DFT results

Formula	Space group	Case	Method	Remark	Result
ScOCl	Pmmn	-	r2SCAN+rVV10	-	rms displacement u_rms of Cl along [100] at T = 298 K 0.094 angstrom; rms displacement u_rms of Cl along [010] at T = 298 K 0.195 angstrom; rms vibrational amplitude of chlorine in the c direction at 298 K 0.103 angstrom
Ni₂InSbO₆	R3, rhombohedral	-	r2SCAN+U and HSE06	-	highest longitudinal piezoelectric constant e 0.51 C/m²; largest longitudinal piezoelectric charge coefficient 2.6 pC/N; maximum shear piezoelectric response d_shear 4.6 pC/N; unsigned hydrostatic piezo coefficient dh 1.1 pC/N; longitudinal piezoelectric g constant maximised over direction 27.6 mV m/N; maximum thickness-mode electromechanical coupling coefficient k_t² 0.9 %
CdSnSbP	I2₁2₁2₁, orthorhombic	temperature: 300 K	r2SCAN+rVV10	-	lattice contribution to the thermal conductivity along a within one grain of size 100 nm 2.4 W m⁻¹ K⁻¹; single-grain lattice thermal conductivity κl (b axis, 100 nm grain) 2.9 W m⁻¹ K⁻¹; phonon thermal conductivity in the c direction inside one 100 nm grain 2.0 W m⁻¹ K⁻¹
Nb₂Co₂InSb	I-42d, tetragonal	-	r2SCAN	signs depend on the cell's orientation	63 component of the linear electro-optic tensor r 1.62 pm/V; 41 component of the linear electro-optic tensor r 1.60 pm/V